At the GFN1-xTB (tight binding) level, AgCl (space group P63/mmc, hexagonal) shows an E − E_rocksalt of -11.66 meV/atom.

At the GGA-PBE level, a sheet of ordered In0.5Ga0.5S0.5Se0.5 (ε = +2% along the shortest lattice translation, zero transverse strain) (remark: doubtful) shows a CBM depth below vacuum of 4.7 eV.

At the GGA-PBE level, Pt3PdGeSi (space group Pmma, orthorhombic) shows a computed bandgap of 0.0 eV.

According to HSE06@PBE, SnPbCs4Se6 (space group Cm, monoclinic) (+1% (001) biaxial strain) has a computed minimum direct band gap of 1.906 eV.